DFT results

* α-cristobalite SiO2(101) with 4.9 Si-CH3 per nm², F atom (bonded to Si of the surface) of reacted XeF2 (split into CH3FXe (with CH3 from the slab, with no bond to the surface) and F (on Si)), coverage 0.61 per nm²: HSE06 ΔSCF on r²SCAN+rVV10 geometries (remark: not checked against measurements; other products may be lower) core-level F 1s binding-energy shift (relative to F bonded to Xe in gaseous XeF2) 0.40 eV
* ferroelectric o-phase (Pca21) Hf$_{0.5}$Zr$_{0.5}$O$_2$ (001) layer between two grounded Ti-terminated TiN (111) contacts, 8 cation planes thick, ordered alloy, rock-salt TiN strained to fit the film, abrupt single-domain model, polarization counted from cubic fluorite, with 1 O added for each outermost cation at its top interface, at the bottom electrode: LDA on r²SCAN+rVV10 geometries (remark: the same calculation in r2SCAN+rVV10 missed its lab check; a band edge is near the Fermi level in r2SCAN+rVV10, so carriers may spill into the film; includes any change in the interface's bonding) change in the electron barrier on polarization switching (pointing away from the electrode minus toward it) 0.35 eV
* gas-phase electron–FNO collision process yielding the NF⁺ fragment ion, a neutral O atom and 2 free electrons: CCSD(T)//ωB97X-D3(BJ) (remark: not checked against measurements) thermochemical threshold energy at 0 K 17.93 eV
* O monovacancy with additional H and F near the interface of amorphous InGaZnO$_4$ capped with amorphous SiO$_2$ (model 2), 6.6 Å deep in a-InGaZnO$_4$, measured from interface 1: HSE06 hybrid DFT (remark: one site in one model; not checked against measurements) binding energy (positive if bound) relative to a free H atom and a free F atom (charge 0 before and after) 7.44 eV, binding energy (positive if bound) relative to a free H atom and a free F atom (Fermi level at the CBM of amorphous InGaZnO4) 8.04 eV
* fluorite CeO$_2$, Ce-site Si, Δμ$_i$ = 0 for all elements, relative to the elemental phases: rev-vdW-DF2 with HSE06 band edges (remark: not checked against measurements) formation energy with Fermi level in mid gap 4.84 eV, most stable charge with Fermi level in mid gap 0.00 e
* bare, unpassivated ($\bar{1}$11) surface of the monoclinic polymorph of HfO$_2$, C atom (bonded to H, 2 C and Ru; one of 7 alike) of intact adsorbed Ru(EtCp)2, areal coverage of 0.76 per square nanometer: PBEsol ΔSCF on r²SCAN+rVV10 geometries (remark: not checked against measurements) core-level C 1s binding-energy shift (relative to C bonded to H, 2 C and Ru in gaseous Ru(EtCp)2, 1.43, 1.43 and 2.18 Å from its heavy neighbours) 0.08 eV
* Al (Fm-3m), free-standing 0.69 nm thick (111) film, 3 atomic layers, with 7.3 O atoms/nm² adsorbed in an ordered layer on the top face: r2SCAN meta-GGA height of O above the film's highest atom 0.64 Å, shortest distance from adsorbed O to Al 1.82 Å
* diffusion of the Si vacancy along the coincidence interface of Si-terminated CoSi2(111) with Ru(0001), 7:13 lattice match, 5.2° rotation, strains of 2% and 2% in Ru: r2SCAN meta-GGA (remark: this method missed its lab check; an idealized interface) migration barrier (along [-101]) 1.51 eV, migration barrier (along [1-21]) 1.51 eV, migration barrier in the easiest direction minus the bulk's -0.40 eV, migration barrier in the easiest direction minus the bulk's, plus the segregation energy -1.01 eV